[LAK on r²SCAN geometries] low-density amorphous InGaZnO4 (5.24 g/cm³), O atom (bonded to 1 In, 1 Ga and 2 Zn; 3.31 Å from the defect) at interstitial H (charge +1; as a hydroxyl; nearest metals Ga at 2.5 Å, Zn at 2.5 Å, Zn at 2.9 Å, In at 3.1 Å and In at 3.4 Å) (remark: such values missed their lab check; a learned potential made the glass): C_Q(¹⁷O) = 2.52 MHz
[r²SCAN+rVV10] titanium-doped Hf0.5Zr0.5O2, antipolar orthorhombic phase (Pbca), dopant concentration 6.25% of cation sites, in-plane lattice fixed to the polar phase's (111) plane at +2% biaxial strain, most stable orientation of this phase, one Hf15Zr15Ti2O64 special quasirandom structure (remark: not checked against measurements): pseudocubic lattice parameter, shortest axis = 5.044 Å, intermediate pseudocubic lattice parameter = 5.091 Å, maximum pseudocubic lattice parameter = 5.273 Å
[ωB97M-V//ωB97X-D3(BJ)] the gas-phase dissociation iPr-fmd⁺ (rearranged) → CH3CHNCHNCH(CH3)2⁺ + CH3, parent molecule: the neutral radical of the N,N'-diisopropylformamidinato ligand (remark: not checked against measurements): dissociation energy at 0 K = 3.88 eV
[r²SCAN+rVV10] wurtzite AlN with Mg on 25% of the cation sites and Ta on 12.5% of the cation sites, (0001) film at 0% biaxial strain, one quasi-random Al30Mg12Ta6N48 cell, single domain (remark: not checked against measurements): C11 = 308 GPa, C12 = 130 GPa, C13 = 113 GPa, C33 = 233 GPa, C44 = 95 GPa